Relaxed structures from a DFT study of Nb on In's site in InP (F-43m)

They can include metastable forms and reference structures, such as a clean host or a free molecule. Learned potentials proposed many of the starting structures, and made any amorphous part.

A periodic cell (In127NbP128, charge +2), relaxed in HSE06:
256
Lattice="-11.8044 11.8044 11.8044 11.8044 -11.8044 11.8044 11.8044 11.8044 -11.8044" pbc="T T T"
In 11.757 8.835 -8.835
In 8.835 11.757 -8.835
P 7.375 7.375 -7.375
P 13.282 7.395 -7.395
P 10.332 10.332 -7.361
P 7.395 13.282 -7.395
In 5.897 5.897 -5.897
In 11.799 5.908 -5.907
In 8.841 8.841 -5.886
In 5.907 11.799 -5.907
P 7.373 4.424 -4.424
P 13.28 4.435 -4.435
P 4.424 7.374 -4.424
P 10.33 7.377 -4.424
P 7.377 10.33 -4.424
P 4.434 13.281 -4.435
In 11.804 2.956 -2.956
In 17.691 2.963 -2.963
In 14.752 5.906 -2.953
In 2.956 11.804 -2.956
In 5.906 14.752 -2.953
In 2.963 17.691 -2.963
In 5.908 2.946 -2.946
In 2.946 5.908 -2.946
In 8.851 5.898 -2.948
In 5.898 8.851 -2.948
In 11.802 8.851 -2.941
In 8.851 11.802 -2.941
P 7.388 1.477 -1.477
P 13.276 1.478 -1.478
P 19.165 1.472 -1.472
P 4.409 4.409 -1.478
P 10.331 4.428 -1.477
P 16.228 4.427 -1.474
P 1.477 7.388 -1.477
P 7.369 7.37 -1.476
P 13.281 7.376 -1.473
P 4.428 10.331 -1.477
P 10.326 10.326 -1.471
P 1.478 13.276 -1.478
P 7.376 13.281 -1.473
P 4.427 16.228 -1.474
P 1.472 19.166 -1.472
P 1.389 1.389 -1.389
Nb 0 0 0.001
In 5.933 0 0
In 11.804 0 0
In 17.676 0 0
In 2.969 2.969 0.047
In 8.862 2.953 0.002
In 14.746 2.953 -0.002
In 0 5.933 0
In 5.896 5.897 0.006
In 11.804 5.902 0
In 8.848 8.848 0
In 2.953 8.863 0.002
In 0 11.804 0
In 5.902 11.804 0
In 2.953 14.746 -0.002
In 0 17.676 0
P 1.389 -1.389 1.389
P -1.389 1.389 1.389
P 7.388 -1.477 1.477
P 13.276 -1.478 1.479
P 19.165 -1.472 1.472
P 4.443 1.472 1.472
P 10.332 1.478 1.479
P 16.221 1.477 1.477
P 1.472 4.443 1.472
P 7.38 4.427 1.475
P 13.277 4.428 1.477
P -1.477 7.388 1.477
P 4.427 7.38 1.475
P 10.327 7.376 1.474
P 1.478 10.333 1.479
P 7.376 10.327 1.474
P -1.479 13.276 1.479
P 4.428 13.278 1.477
P 1.477 16.221 1.477
P -1.472 19.165 1.472
In 5.908 -2.946 2.946
In 17.7 2.946 2.946
In -2.946 5.908 2.946
In 14.757 5.898 2.948
In 11.806 8.851 2.942
In 8.851 11.807 2.942
In 5.898 14.758 2.948
In 2.946 17.7 2.946
In 11.804 -2.957 2.957
In 17.691 -2.963 2.963
In 2.969 0.047 2.969
In 8.862 0.002 2.954
In 14.746 -0.002 2.954
In 0.047 2.969 2.969
In 5.917 2.963 2.963
In 11.804 2.956 2.957
In 2.963 5.918 2.963
In 8.856 5.906 2.953
In 0.002 8.863 2.954
In 5.906 8.856 2.953
In -2.957 11.804 2.957
In 2.956 11.805 2.957
In -0.003 14.746 2.954
In -2.963 17.691 2.963
P 7.373 -4.424 4.424
P 13.28 -4.435 4.435
P 4.409 -1.478 4.41
P 10.331 -1.477 4.428
P 16.228 -1.475 4.428
P 1.472 1.472 4.443
P 7.38 1.474 4.428
P 13.277 1.477 4.428
P -1.478 4.409 4.41
P 4.429 4.429 4.429
P 10.328 4.435 4.435
P 16.235 4.424 4.424
P -4.424 7.374 4.424
P 1.474 7.38 4.428
P 7.38 7.38 4.431
P 13.279 7.377 4.424
P -1.477 10.331 4.428
P 4.434 10.328 4.435
P 10.327 10.327 4.417
P -4.435 13.28 4.435
P 1.477 13.278 4.428
P 7.377 13.279 4.424
P -1.475 16.228 4.428
P 4.424 16.235 4.424
In 5.897 -5.897 5.897
In 11.799 -5.908 5.908
In 14.752 -2.953 5.906
In 2.946 -2.946 5.909
In 8.851 -2.948 5.898
In 0 0 5.933
In 5.897 0.005 5.897
In 11.804 0 5.902
In -2.946 2.946 5.909
In 14.757 2.948 5.898
In 2.963 2.963 5.918
In 8.856 2.953 5.906
In -5.897 5.897 5.897
In 0.005 5.897 5.897
In 5.907 5.907 5.908
In 11.81 5.908 5.908
In -2.948 8.851 5.898
In 2.953 8.856 5.906
In 8.858 8.858 5.896
In -5.908 11.799 5.908
In 0 11.804 5.902
In 5.907 11.81 5.908
In -2.954 14.752 5.906
In 2.948 14.758 5.898
P 7.375 -7.375 7.375
P 13.282 -7.395 7.395
P 4.424 -4.424 7.374
P 10.33 -4.424 7.377
P 1.477 -1.477 7.388
P 7.369 -1.476 7.37
P 13.281 -1.473 7.376
P -1.477 1.477 7.388
P 4.427 1.474 7.38
P 10.327 1.473 7.377
P -4.424 4.424 7.374
P 1.474 4.427 7.381
P 7.38 4.431 7.381
P 13.279 4.424 7.377
P -7.375 7.375 7.375
P -1.476 7.37 7.37
P 4.43 7.38 7.381
P 10.326 7.395 7.395
P -4.424 10.33 7.377
P 1.473 10.327 7.377
P 7.395 10.326 7.395
P -7.395 13.282 7.395
P -1.474 13.281 7.377
P 4.424 13.279 7.377
In 11.757 -8.836 8.836
In 8.841 -5.887 8.842
In 8.848 0 8.848
In -5.887 8.841 8.842
In 0 8.848 8.848
In 11.851 8.835 8.836
In -8.836 11.757 8.836
In 8.835 11.851 8.836
In 5.898 -2.948 8.851
In 11.802 -2.942 8.851
In 2.953 0.002 8.863
In 11.806 2.942 8.851
In 0.002 2.953 8.863
In 5.906 2.953 8.856
In -2.948 5.898 8.851
In 2.953 5.906 8.856
In 8.858 5.896 8.859
In 5.896 8.858 8.859
In -2.942 11.802 8.851
In 2.941 11.807 8.851
P 10.332 -7.361 10.333
P 7.377 -4.424 10.33
P 4.428 -1.477 10.331
P 10.326 -1.472 10.326
P 1.478 1.478 10.333
P 7.376 1.473 10.328
P -1.477 4.428 10.331
P 4.434 4.435 10.328
P 10.327 4.416 10.328
P -4.424 7.377 10.33
P 1.473 7.376 10.328
P 7.395 7.395 10.327
P -7.362 10.332 10.333
P -1.472 10.326 10.326
P 4.416 10.327 10.328
P 10.415 10.415 10.416
In 8.835 -8.836 11.758
In 5.907 -5.908 11.799
In 2.956 -2.957 11.804
In 8.851 -2.942 11.802
In 0 0 11.805
In 5.902 0 11.805
In 8.851 2.942 11.807
In -2.957 2.956 11.804
In 2.956 2.956 11.805
In -5.908 5.908 11.799
In 0 5.902 11.805
In 5.907 5.908 11.81
In -8.836 8.835 11.758
In -2.942 8.851 11.802
In 2.941 8.851 11.807
In 8.835 8.835 11.852
P 7.395 -7.395 13.282
P 4.434 -4.435 13.281
P 1.478 -1.478 13.276
P 7.376 -1.473 13.282
P -1.479 1.478 13.276
P 4.428 1.477 13.278
P -4.435 4.435 13.281
P 1.477 4.428 13.278
P 7.377 4.424 13.279
P -7.395 7.395 13.282
P -1.474 7.376 13.282
P 4.424 7.377 13.279
In 2.953 -0.002 14.746
In -0.003 2.953 14.746
In 5.906 -2.953 14.753
In 5.898 2.948 14.758
In -2.954 5.906 14.753
In 2.948 5.898 14.758
P 4.427 -1.475 16.229
P 1.477 1.477 16.221
P -1.475 4.427 16.229
P 4.424 4.424 16.235
In 2.963 -2.963 17.691
In 0 0 17.676
In 2.946 2.946 17.7
In -2.963 2.963 17.691
P 1.472 -1.472 19.166
P -1.472 1.472 19.166

A periodic cell (In127NbP128, charge +1, net moment 1 μB), relaxed in HSE06:
256
Lattice="-11.8044 11.8044 11.8044 11.8044 -11.8044 11.8044 11.8044 11.8044 -11.8044" pbc="T T T"
In 8.853 11.811 -8.852
In 11.806 8.865 -8.841
P 7.38 7.382 -7.374
P 13.278 7.378 -7.376
P 10.326 10.351 -7.355
P 7.383 13.281 -7.366
In 5.903 5.904 -5.901
In 8.853 8.854 -5.895
P 7.376 4.426 -4.427
P 4.429 7.382 -4.427
P 10.327 7.374 -4.426
P 7.383 10.34 -4.425
P 13.277 10.323 -4.423
P 7.363 16.232 -4.427
In 5.902 2.951 -2.951
In 11.804 2.951 -2.951
In 17.706 2.951 -2.951
In 2.953 5.904 -2.951
In 14.757 5.898 -2.952
In 11.804 8.839 -2.951
In 5.886 14.755 -2.951
In 8.85 5.898 -2.949
In 5.902 8.857 -2.947
In 8.844 11.8 -2.928
P 7.376 1.476 -1.474
P 13.281 1.477 -1.474
P 19.18 1.474 -1.476
P 4.427 4.427 -1.476
P 10.326 4.425 -1.474
P 16.231 4.426 -1.474
P 1.475 7.377 -1.476
P 7.376 7.378 -1.475
P 13.281 7.374 -1.476
P 4.421 10.327 -1.474
P 10.33 10.323 -1.479
P 1.471 13.277 -1.472
P 7.363 13.279 -1.475
P 4.418 16.231 -1.475
P 1.473 19.184 -1.474
In 11.804 0.003 0
In 17.708 0.001 0.002
In 2.953 2.949 -0.004
In 8.85 2.951 0.003
In 14.757 2.951 0.003
In 5.9 5.901 0.002
In 11.803 5.898 0
In 2.947 8.849 0.004
In 8.848 8.848 0.006
In 0 11.798 0.007
In 5.891 11.797 0.008
In 11.778 11.81 -0.006
In 8.844 14.732 0.005
In 2.944 14.754 0.002
In -0.001 17.713 0.007
In 5.895 17.703 -0.004
In 2.95 20.656 0
P 1.473 -1.475 1.476
P 13.278 -1.476 1.475
P 19.184 -1.473 1.481
P 4.427 1.475 1.476
P 10.328 1.476 1.475
P 16.234 1.475 1.48
P 1.476 4.426 1.472
P 7.374 4.427 1.48
P 13.279 4.426 1.475
P -1.475 7.376 1.476
P 4.423 7.374 1.481
P 10.33 7.378 1.475
P 1.473 10.318 1.486
P 7.375 10.327 1.477
P -1.474 13.278 1.478
P 4.421 13.278 1.477
P 1.473 16.232 1.478
P -1.475 19.192 1.486
In 2.955 -0.006 2.946
In 8.856 -0.004 2.947
In -0.001 2.951 2.937
In 11.804 2.951 2.95
In 14.752 5.905 2.947
In 11.802 8.865 2.939
In -2.951 11.805 2.95
In 5.902 14.751 2.947
In 2.95 17.706 2.95
In 17.708 -2.948 2.955
In 14.754 0 2.953
In 5.901 2.947 2.955
In 17.707 2.955 2.955
In 2.95 5.895 2.952
In 8.853 5.901 2.953
In -0.003 8.841 2.963
In 5.899 8.85 2.955
In 2.947 11.801 2.956
In 8.848 11.798 2.957
In -0.001 14.755 2.953
In -2.949 17.71 2.956
P 13.278 -4.428 4.427
P 4.428 -1.477 4.425
P 10.329 -1.486 4.416
P 16.231 -1.474 4.428
P 1.473 1.479 4.421
P 7.382 1.474 4.425
P 13.277 1.474 4.425
P -1.474 4.423 4.421
P 4.42 4.425 4.439
P 10.33 4.428 4.425
P 16.226 4.428 4.425
P 1.477 7.355 4.449
P 7.376 7.376 4.428
P 13.278 7.388 4.416
P -1.475 10.328 4.428
P 4.423 10.324 4.43
P 10.33 10.33 4.427
P 1.475 13.28 4.428
P 7.376 13.279 4.427
P -1.477 16.23 4.428
P 4.429 16.231 4.422
In 11.804 -5.903 5.906
In 2.955 -2.957 5.897
In 8.856 -2.956 5.899
In 14.754 -2.95 5.903
In 0.025 0.006 5.908
In 5.912 -0.008 5.895
In 11.803 -0.007 5.896
In 17.699 0.003 5.906
In 2.959 2.928 5.898
In 8.859 2.949 5.901
In -2.961 2.974 5.898
In 14.748 2.953 5.901
In -0.026 5.896 5.908
In 5.908 5.898 5.906
In 11.804 5.908 5.896
In 17.695 5.909 5.895
In -2.956 8.859 5.897
In 2.95 8.852 5.91
In 8.853 8.852 5.903
In -0.002 11.808 5.903
In 5.9 11.802 5.903
In -2.955 14.755 5.9
In 2.953 14.755 5.9
In 8.85 14.754 5.906
In 0 17.703 5.903
P 7.376 -7.377 7.379
P 13.281 -7.377 7.379
P 4.427 -4.427 7.378
P 10.328 -4.428 7.379
P 7.382 -1.477 7.377
P 13.277 -1.478 7.377
P 4.44 1.475 7.377
P 10.332 1.472 7.375
P 16.222 1.475 7.378
P 7.385 4.426 7.378
P 13.275 4.43 7.375
P -1.474 7.383 7.381
P 4.42 7.366 7.38
P 10.33 7.379 7.377
P 16.226 7.379 7.377
P -4.428 10.328 7.378
P 1.476 10.332 7.378
P 7.374 10.324 7.377
P -7.377 13.279 7.379
P -1.478 13.281 7.377
P 4.427 13.28 7.377
P 10.326 13.279 7.379
P 1.477 16.229 7.377
P -1.436 1.551 7.453
P 1.435 4.351 7.453
In 5.901 -2.948 8.849
In 2.959 -0.004 8.83
In -2.961 5.906 8.83
In -5.902 8.849 8.849
In 11.804 -8.854 8.853
In 8.85 -5.9 8.853
In 11.804 -2.953 8.853
In 8.859 -0.002 8.852
In 14.748 -0.002 8.855
Nb -0.001 2.951 8.854
In 5.917 2.951 8.853
In 11.804 2.951 8.853
In 2.959 5.906 8.876
In 8.859 5.904 8.855
In 14.748 5.904 8.852
In 5.901 8.849 8.858
In -0.001 8.867 8.853
In 11.804 8.854 8.853
In -8.851 11.802 8.853
In -2.954 11.808 8.852
In 2.953 11.808 8.855
In 8.85 11.802 8.853
P 10.326 -7.377 10.328
P 7.374 -4.422 10.329
P 4.42 -1.464 10.327
P 10.33 -1.478 10.33
P 7.385 1.475 10.329
P 1.435 1.551 10.254
P -1.436 4.351 10.254
P 4.44 4.427 10.33
P 10.332 4.43 10.332
P -4.422 7.366 10.327
P 1.473 7.383 10.326
P 7.382 7.379 10.33
P -7.375 10.324 10.329
P -1.478 10.332 10.329
P 4.427 10.328 10.329
P 10.328 10.329 10.328
P -10.328 13.279 10.328
In 8.85 -8.852 11.8
In 5.9 -5.9 11.804
In 11.803 -5.903 11.801
In 2.95 -2.951 11.797
In 8.853 -2.95 11.804
In 5.908 0.003 11.801
In 2.959 2.974 11.809
In 8.859 2.953 11.806
In 0.025 5.896 11.799
In 5.912 5.909 11.812
In -2.951 8.852 11.797
In 2.955 8.858 11.81
In 8.856 8.857 11.808
In -5.901 11.802 11.804
P 10.326 -10.329 13.276
P 7.376 -7.378 13.28
P 4.423 -4.422 13.277
P 1.477 -1.454 13.258
P 7.376 -1.474 13.279
P -1.474 1.479 13.286
P 4.42 1.477 13.268
P -4.422 4.425 13.268
P 1.473 4.423 13.286
P 7.382 4.428 13.282
P -7.378 7.376 13.279
P -1.478 7.355 13.258
P 4.428 7.379 13.282
P -4.425 10.324 13.277
In 8.848 -5.897 14.75
In 0.001 8.841 14.744
In 5.899 -2.948 14.752
In 2.95 0.007 14.755
In -0.001 2.951 14.77
In 5.901 2.955 14.752
In -2.951 5.895 14.755
In 2.955 5.908 14.761
In -5.9 8.85 14.752
P 7.375 -4.425 16.23
P 4.423 -1.473 16.226
P 1.476 1.476 16.235
P 7.374 1.475 16.227
P -1.478 4.426 16.235
P 4.427 4.427 16.231
P -4.425 7.374 16.226
In 2.947 -2.947 17.703
In -0.001 0 17.711
In 5.9 0.001 17.705
In 2.953 2.952 17.711
In -5.901 5.901 17.705
P 1.475 -1.475 19.183
In 0 0 23.605

A periodic cell (In127NbP128, net moment 2 μB), relaxed in HSE06:
256
Lattice="-11.8044 11.8044 11.8044 11.8044 -11.8044 11.8044 11.8044 11.8044 -11.8044" pbc="T T T"
In 11.805 8.862 -8.862
In 8.862 11.805 -8.862
P 7.377 7.377 -7.378
P 13.278 7.384 -7.384
P 10.329 10.329 -7.378
P 7.384 13.278 -7.384
In 5.902 5.902 -5.902
In 11.803 5.906 -5.906
In 8.854 8.854 -5.904
In 5.905 11.803 -5.906
P 7.376 4.426 -4.425
P 13.279 4.429 -4.429
P 4.425 7.376 -4.426
P 10.328 7.378 -4.427
P 7.378 10.328 -4.427
P 4.429 13.279 -4.43
In 11.804 2.953 -2.952
In 17.707 2.95 -2.95
In 8.852 5.902 -2.951
In 14.755 5.902 -2.951
In 5.902 8.853 -2.952
In 11.804 8.853 -2.951
In 2.952 11.804 -2.953
In 8.853 11.804 -2.951
In 5.902 14.755 -2.952
In 2.95 17.708 -2.95
In 5.9 2.95 -2.949
In 2.95 5.901 -2.949
P 7.377 1.475 -1.475
P 13.279 1.476 -1.476
P 19.182 1.475 -1.475
P 4.421 4.421 -1.474
P 10.328 4.427 -1.476
P 16.231 4.426 -1.476
P 1.475 7.378 -1.475
P 7.375 7.376 -1.475
P 13.28 7.377 -1.475
P 4.427 10.329 -1.476
P 10.328 10.328 -1.475
P 1.476 13.279 -1.476
P 7.377 13.28 -1.476
P 4.426 16.231 -1.476
P 1.475 19.182 -1.475
P 1.433 1.433 -1.433
Nb 0 0 -0.001
In 5.9 0 0
In 11.803 0 0
In 17.707 0 0
In 2.943 2.943 0
In 8.853 2.951 0
In 14.755 2.951 0
In 0 5.901 0
In 5.899 5.899 0.001
In 11.804 5.902 0
In 2.951 8.854 0
In 8.852 8.852 0
In 0 11.804 0
In 5.902 11.804 0
In 2.951 14.755 0
In 0 17.707 0
P 1.433 -1.433 1.432
P -1.432 1.433 1.433
P 7.377 -1.475 1.476
P 13.279 -1.476 1.476
P 19.182 -1.476 1.476
P 4.426 1.476 1.476
P 10.328 1.476 1.476
P 16.23 1.475 1.475
P 1.476 4.427 1.476
P 7.377 4.427 1.476
P 13.279 4.427 1.476
P -1.475 7.378 1.475
P 4.427 7.378 1.476
P 10.328 7.378 1.476
P 1.476 10.329 1.476
P 7.377 10.329 1.476
P -1.477 13.279 1.476
P 4.426 13.28 1.476
P 1.475 16.23 1.475
P -1.476 19.182 1.475
In 2.942 -0.001 2.943
In 0 2.943 2.943
In 17.708 2.949 2.95
In -2.95 5.901 2.95
In 2.949 17.707 2.95
In 11.804 -2.953 2.953
In 17.707 -2.951 2.951
In 5.9 -2.95 2.95
In 8.853 0 2.951
In 14.755 0 2.951
In 5.901 2.951 2.951
In 11.803 2.952 2.953
In 2.951 5.902 2.951
In 8.853 5.903 2.952
In 14.756 5.901 2.951
In 0 8.853 2.951
In 5.903 8.854 2.952
In 11.804 8.853 2.951
In -2.953 11.804 2.953
In 2.952 11.804 2.953
In 8.853 11.805 2.952
In -0.001 14.755 2.951
In 5.901 14.756 2.951
In -2.951 17.707 2.951
P 7.375 -4.426 4.426
P 13.279 -4.429 4.43
P 4.421 -1.474 4.421
P 10.328 -1.476 4.427
P 16.231 -1.476 4.426
P 1.476 1.476 4.427
P 7.377 1.476 4.427
P 13.279 1.476 4.427
P -1.474 4.421 4.421
P 4.427 4.427 4.428
P 10.329 4.429 4.43
P 16.232 4.425 4.426
P -4.426 7.376 4.426
P 1.476 7.378 4.427
P 7.379 7.379 4.429
P 13.28 7.378 4.427
P -1.476 10.329 4.427
P 4.429 10.329 4.43
P 10.329 10.329 4.427
P -4.43 13.279 4.429
P 1.475 13.279 4.427
P 7.377 13.281 4.427
P -1.477 16.231 4.427
P 4.425 16.232 4.426
In 5.901 -5.902 5.902
In 11.803 -5.906 5.906
In 8.852 -2.952 5.902
In 14.755 -2.952 5.903
In 2.949 -2.95 5.901
In 0 0 5.901
In 5.899 0.001 5.899
In 11.804 0 5.902
In -2.95 2.95 5.9
In 2.951 2.951 5.902
In 8.853 2.952 5.903
In 14.756 2.951 5.902
In -5.902 5.902 5.902
In 0.001 5.899 5.899
In 5.903 5.903 5.903
In 11.805 5.905 5.906
In -2.952 8.852 5.902
In 2.951 8.854 5.903
In 8.855 8.855 5.904
In -5.906 11.803 5.906
In -0.001 11.804 5.903
In 5.905 11.806 5.906
In -2.952 14.755 5.903
In 2.95 14.756 5.902
P 7.377 -7.378 7.378
P 13.278 -7.383 7.384
P 4.425 -4.426 7.376
P 10.328 -4.427 7.379
P 1.475 -1.475 7.378
P 7.375 -1.476 7.376
P 13.28 -1.476 7.378
P -1.475 1.475 7.378
P 4.426 1.476 7.378
P 10.328 1.475 7.378
P -4.426 4.425 7.376
P 1.476 4.427 7.378
P 7.379 4.428 7.379
P 13.28 4.426 7.378
P -7.378 7.377 7.378
P -1.476 7.375 7.375
P 4.428 7.379 7.379
P 10.33 7.383 7.384
P -4.427 10.328 7.378
P 1.475 10.329 7.378
P 7.383 10.33 7.384
P -7.384 13.278 7.384
P -1.476 13.28 7.378
P 4.426 13.281 7.378
In 11.805 -8.861 8.861
In 8.854 -5.904 8.854
In 5.901 -2.952 8.853
In 11.804 -2.951 8.853
In 2.951 0 8.854
In 8.851 -0.001 8.852
In 0 2.951 8.853
In 5.902 2.952 8.854
In 11.804 2.951 8.853
In -2.952 5.901 8.853
In 2.952 5.903 8.854
In 8.855 5.903 8.855
In -5.904 8.853 8.854
In -0.001 8.852 8.852
In 5.903 8.855 8.855
In 11.804 8.861 8.861
In -8.861 11.805 8.861
In -2.952 11.804 8.854
In 2.95 11.804 8.854
In 8.861 11.803 8.862
P 10.329 -7.378 10.33
P 7.378 -4.427 10.328
P 4.426 -1.476 10.329
P 10.328 -1.475 10.328
P 1.476 1.476 10.329
P 7.377 1.475 10.329
P -1.476 4.427 10.329
P 4.429 4.429 10.33
P 10.329 4.426 10.33
P -4.427 7.378 10.329
P 1.475 7.378 10.329
P 7.383 7.383 10.331
P -7.378 10.329 10.329
P -1.476 10.328 10.328
P 4.426 10.329 10.33
P 10.371 10.37 10.371
In 8.862 -8.862 11.805
In 5.906 -5.907 11.803
In 2.952 -2.953 11.805
In 8.853 -2.951 11.804
In 0 0 11.805
In 5.902 0 11.805
In -2.953 2.953 11.805
In 2.952 2.952 11.804
In 8.853 2.951 11.805
In -5.907 5.906 11.803
In -0.001 5.902 11.805
In 5.905 5.905 11.806
In -8.862 8.861 11.805
In -2.952 8.853 11.805
In 2.95 8.853 11.805
In 8.861 8.861 11.804
P 7.384 -7.384 13.279
P 4.429 -4.43 13.279
P 1.476 -1.476 13.28
P 7.377 -1.476 13.28
P -1.477 1.476 13.28
P 4.426 1.475 13.28
P -4.43 4.429 13.28
P 1.475 4.427 13.28
P 7.377 4.426 13.281
P -7.384 7.383 13.279
P -1.476 7.378 13.28
P 4.426 7.378 13.281
In 5.902 -2.952 14.755
In 2.951 0 14.756
In -0.001 2.951 14.756
In 5.901 2.951 14.756
In -2.952 5.903 14.756
In 2.95 5.902 14.756
P 4.426 -1.477 16.231
P 1.475 1.475 16.231
P -1.477 4.426 16.231
P 4.425 4.426 16.233
In 2.95 -2.951 17.708
In 0 0 17.708
In 2.949 2.95 17.708
In -2.951 2.951 17.708
P 1.475 -1.476 19.182
P -1.476 1.475 19.183
